Computed values

orthorhombic Si₂CN₄ (silicon carbodiimide nitride) in Aea2, orthorhombic, titanium incorporated on the carbon sublattice (TiC) by r2SCAN meta-GGA -> distance from the Ti atom to its nearest neighbour, N (charge +2) 1.78 Å, displacement of the Ti atom from the lattice site (charge +2) 2.04 Å, distance from the Ti atom to its nearest neighbour, N (charge +1) 1.73 Å, displacement of the Ti atom from the lattice site (charge +1) 1.85 Å, distance from the Ti atom to its nearest neighbour, N (charge 0) 1.74 Å, displacement of the Ti atom from the lattice site (charge 0) 1.14 Å
Sb_Ti substitutional defect in amorphous Ti₄₂Si₈N₅₀, average over sites by r2SCAN meta-GGA (remark: not checked against measurements; a learned potential made the glass; some hops differ from the host atom's; sites were chosen for an easy hop of the host's atom) -> binding energy to a neighbouring Ti vacancy (positive if they attract) 0.32 eV